Computed values

Measurements on Sn (Fd-3m) find a C11 of 69 GPa (cubic, single crystal), a C12 of 29.3 GPa (semiconducting form) and a C44 of 36.2 GPa (semiconducting form). Measurements on Sn (I41/amd) find a shear modulus of 18.4 GPa (cast) and a Young's modulus of 53.94 GPa (polycrystal, 298 K). When diamond cubic Sn is calculated with r2SCAN, the mean density of states in a window of roughly ±0.2 eV centred on E<sub>F</sub> is 0.031 states/eV per atom, the Hill-averaged shear modulus G<sub>H</sub> is 25.21 GPa, the E<sub>Hill</sub> is 63.41 GPa, the elastic constant C<sub>11</sub> is 67.15 GPa, the elastic constant C<sub>12</sub> is 31.87 GPa and the elastic constant C<sub>44</sub> is 32.02 GPa.
When zeta′-Au<sub>5</sub>Sn ((0001) in-plane biaxial strain of +1.5%, no out-of-plane cell relaxation) is calculated with LAK, the mean density of states in a window of roughly ±0.2 eV centred on E<sub>F</sub> is 0.279 states/eV per atom.
We ran RPBE on Pb<sub>3</sub>GeSi<sub>6</sub> (space group R3m, no. 160) (remark: doubtful) and found that its mean density of states in a window of roughly ±0.2 eV centred on E<sub>F</sub> is 0.125 states/eV per atom.
We ran WC on VSe (space group P63/mmc) (remark: not the ground state) and found that its mean density of states in a window of roughly ±0.2 eV centred on E<sub>F</sub> is 0.807 states/eV per atom, its average v<sub>F</sub> is 2.315 10⁵ m/s, its spin polarization near the Fermi level is 54.73 % and its maximum atom-resolved spin moment is 1.834 Bohr magnetons.
When LuIn<sub>2</sub>Ga (space group P4/mmm, no. 123) is calculated with WC, the mean density of states in a window of roughly ±0.2 eV centred on E<sub>F</sub> is 0.400 states/eV per atom and the average v<sub>F</sub> is 7.395 10⁵ m/s.
When W<sub>2</sub>MoN<sub>3</sub> (space group P-6m2, no. 187) is calculated with PBEsol, the mean density of states in a window of roughly ±0.2 eV centred on E<sub>F</sub> is 0.543 states/eV per atom.
We ran PBE on Zr<sub>2</sub>VRu<sub>3</sub>Si<sub>3</sub> (space group Amm2, no. 38) ((001) in-plane biaxial strain of +2.4%, no out-of-plane cell relaxation) and found that its mean density of states in a window of roughly ±0.2 eV centred on E<sub>F</sub> is 0.670 states/eV per atom, its spin polarization near the Fermi level is 26.54 %, its maximum atom-resolved spin moment is 1.074 Bohr magnetons, its strain energy E<sub>s</sub> is 22.79 meV atom⁻¹ and its mean in-plane stress (negative in compression) is 9.394 GPa.
We ran PBE on KMnSe<sub>2</sub> (space group R3m, no. 160) (remark: not the ground state) and found that its mean density of states in a window of roughly ±0.2 eV centred on E<sub>F</sub> is 0.526 states/eV per atom, its average v<sub>F</sub> is 2.008 10⁵ m/s, its spin polarization near the Fermi level is 100 % and its maximum atom-resolved spin moment is 4.095 Bohr magnetons.
When LaTiGe<sub>3</sub> (space group P6<sub>3</sub>/mmc, no. 194) is calculated with PBEsol, the mean density of states in a window of roughly ±0.2 eV centred on E<sub>F</sub> is 0.265 states/eV per atom.
When GaY2BP4 (space group Pm) is calculated with optB88-vdW, the mean density of states in a window of roughly ±0.2 eV centred on E<sub>F</sub> is 0.136 states/eV per atom.
We ran optB88-vdW on BaSrNbZrO<sub>6</sub> (space group Pmmm, no. 47) and found that its mean density of states in a window of roughly ±0.2 eV centred on E<sub>F</sub> is 0.251 states/eV per atom.
When Ti<sub>2</sub>NbN<sub>3</sub> (space group P-3m1, no. 164) (uniaxial strain ε = +1.5% along [0001]) is calculated with BLYP, the mean density of states in a window of roughly ±0.2 eV centred on E<sub>F</sub> is 0.495 states/eV per atom, the strain energy E<sub>s</sub> is 2.284 meV atom⁻¹ and the uniaxial normal stress (compression negative) is 4.715 GPa.
When ZrHfN2 (space group P4/mmm) is calculated with r2SCAN, the mean density of states in a window of roughly ±0.2 eV centred on E<sub>F</sub> is 0.297 states/eV per atom and the average v<sub>F</sub> is 10.58 10⁵ m/s.
When Hf<sub>3</sub>Nb (space group Pmm2, no. 25) is calculated with PBE, the mean density of states in a window of roughly ±0.2 eV centred on E<sub>F</sub> is 0.936 states/eV per atom and the average v<sub>F</sub> is 3.453 10⁵ m/s.
When LuTaP<sub>2</sub>Cl<sub>2</sub> (space group R-3m, no. 166) (under an applied pressure of 6 GPa) is calculated with r2SCAN+rVV10, the mean density of states in a window of roughly ±0.2 eV centred on E<sub>F</sub> is 0.444 states/eV per atom.
When Ni<sub>2</sub>InSb (space group Pmn2<sub>1</sub>, no. 31) (+3.6% shear deformation between [001] and [010]) is calculated with PBE (remark: doubtful: the k-mesh, or the interpolation on it, may be too coarse), the mean density of states in a window of roughly ±0.2 eV centred on E<sub>F</sub> is 0.388 states/eV per atom.